Computed values

Calculations on a Si dangling bond (backed by three Si, a centre of the Pb family) near the interface of SiO$_2$ on (001)-oriented Si (structure model 2) (1.2 Å into the Si from interface 2, total charge 0, reaction: Si• + H2 → Si-H + H) with HSE06 (remark: one path at one site in one model; this method missed its lab check) yield a reaction energy from separated reactants to separated products of 1.13 eV.